Compound; Symmetry; Functional; G [GPa]; E [GPa]
Mg-Ti-Co compound MgTi₄Co₅; P4/mmm, No. 123; r2SCAN; 86; 212
MnAs₂O₄; P4₂/mbc, No. 135; r2SCAN+U; 22; 59